PBEsol on r2SCAN geometries predicts that dissolved Cu in WC [P-6m2] (rich limits set by the pure elements or spontaneous vacancies, ignoring other compounds) (remark: the same calculation in r2SCAN missed its lab check) has an activation energy for W-vacancy-mediated diffusion at equilibrium under W-rich conditions, referenced to the most stable site of 9.54 eV, a Q (V_C mechanism, equilibrium, W-rich, from the most stable site) of 5.57 eV, a Q (V_W mechanism, equilibrium, C-rich, from the most stable site) of 9.05 eV and an activation energy for C-vacancy-mediated diffusion at equilibrium under C-rich conditions, referenced to the most stable site of 7.04 eV.